Computed values

Q: What does r²SCAN+SOC give for the (110) facet of intermetallic VIr2Zn (P4/mmm) (3.9 Å thick film)?
A: The vacuum work function is 4.91 eV.

Q: What does DFT-r2SCAN give for a neutral Ca-on-La antisite in Ca2LaAlN (P4/mmm) (30-atom cell)?
A: The mean outward relaxation of the nearest neighbours around the defect is 0.055 Å and the greatest distance moved by any host atom is 0.060 Å.

Task: estimate the vdW-DF3-opt1 result for the (110) surface of Pt2Ag3 (P42/m) (8.9 Å film) (remark: doubtful: it includes the strain energy of another functional's geometry).
Answer: surface energy 1.83 J m-2

Q: What does WC give for the (11-20) facet of InB3N4 (P3m1) (6.9 Å thick film) (remark: doubtful: it includes the strain energy of another functional's geometry)?
A: The surface energy is -0.54 J m-2.

Task: estimate the DFT-r2SCAN result for intermetallic MnIr3 (Pm-3m).
Answer: a-axis length 3.814 Å, calculated density 18.91 g cm⁻³, mean NN distance 2.697 Å and shortest interatomic contact 2.697 Å

Task: estimate the PET-MAD-S 1.6 (machine-learned potential) result for Cd4ZnHgSe5Te (Cm).
Answer: S-wave velocity of the polycrystalline material 1.618 km s⁻¹ and elastic Debye temperature θ_D 176.5 K

Task: estimate the DFT-r2SCAN result for Y3AlO (yttrium aluminum oxide) (Pm-3m).
Answer: DOS within ~0.4 eV of E_F 0.564 states/eV per atom

Task: estimate the rVV10 result for neutral interstitial Hf (Hf_i) in Hf2Sn2S3Se5 (P3m1) (36-atom supercell, elemental reference states) (remark: doubtful: it includes the strain energy of another functional's geometry).
Answer: defect formation enthalpy ΔH_f -2.25 eV

Q: What does DFT-r2SCAN give for a neutral Zn vacancy (V_Zn) (site 4 of 4) in Zn4STe3 (R3m) (32-atom supercell, elemental reference states) (remark: doubtful)?
A: The defect formation enthalpy ΔH_f is 2.57 eV.

Task: estimate the mBEEF result for the (10-10) facet of Rb2NaRhCl6 (rubidium sodium rhodium chloride) (P-3m1) (6.0 Å thick film).
Answer: ionization energy 5.88 eV

Q: What does PBEsol+D3(BJ) give for the (110) facet of KLiO (potassium lithium oxide) (Cmce) (12.8 Å thick film)?
A: The ionization energy is 2.70 eV.

Q: What does r²SCAN-L give for a neutral interstitial H atom (H_i) in MoSi (molybdenum silicide) (P4/nmm) (simulation box of 32 atoms)?
A: The DOS within ~0.4 eV of E_F is 0.365 states/eV per atom.

Q: What does DFT-PBEsol give for Sn3Se4 (tin selenide) (C2/m)?
A: The ΔH_f is -0.38 eV atom⁻¹.

Task: estimate the optB86b-vdW result for a neutral Ta vacancy (V_Ta) in intermetallic TaIr3Al2 (P4/mmm) (simulation box of 24 atoms).
Answer: DOS within ~0.4 eV of E_F 0.400 states/eV per atom

Q: What does DFT-r2SCAN give for the (100) facet of Ge2Si2C (Imm2) (7.1 Å thick film) (remark: doubtful: the cells may differ in a second way, such as a distortion that only some of them made, so their differences needn't come from the stated change)?
A: The vacuum work function is 4.46 eV.

Q: What does DFT-PBEsol give for a substitutional Si impurity at the Al site (Si_Al) (site 3 of 3) in GaAl6N7 (gallium aluminum nitride) (Imm2) (8.33% Si doping) (remark: doubtful)?
A: The M_tot per cell is 0.156 Bohr magnetons and the maximum site-projected spin moment is 0.004 Bohr magnetons.

Task: estimate the rev-vdW-DF2 result for a sheet of InGaS2 (P63mc) (3 layers) (remark: doubtful).
Answer: E_vac − E_CBM 5.48 eV

Q: What does DFT-PBEsol give for a neutral U vacancy in UOTe (P4/nmm) (24-atom cell, from the pure elements)?
A: The defect formation enthalpy ΔH_f is 2.57 eV.

Q: What does r²SCAN+D3(BJ)-ATM give for CaCu2As2 (calcium copper arsenide) (P-3m1)?
A: The DOS within ~0.4 eV of E_F is 0.626 states/eV per atom.

Q: What does DFT-r2SCAN give for a substitutional Na impurity at the Ca site (Na_Ca) in CaCuBN (P4/nmm) (on 1 of 8 sublattice sites)?
A: The DOS within ~0.4 eV of E_F is 0.269 states/eV per atom.

Task: estimate the DFT-PBEsol result for intermetallic Ni2AuIn4 (R-3m).
Answer: ΔH_f -0.14 eV atom⁻¹

Task: estimate the HSEsol result for a neutral Sn vacancy (V_Sn) in Sn2Ge3 (tin germanide) (I4_1) (simulation box of 30 atoms).
Answer: DOS within ~0.4 eV of E_F 0.208 states/eV per atom

Q: What does DFT-PBEsol give for In4PAs3 (Pmn21)?
A: The G_H is 27.34 GPa, the Hill Young's modulus E_H is 70.90 GPa, the Poisson's ratio from the Hill-averaged bulk and shear moduli is 0.297, the Vickers hardness predicted by an empirical model is 4.128 GPa, the isotropic aggregate V_P is 4.184 km s⁻¹ and the S-wave velocity of the polycrystalline material is 2.250 km s⁻¹.

Q: What does DFT-PBEsol give for intermetallic NiPtSn (P2_1/m)?
A: The V/N is 15.9 Å3/atom.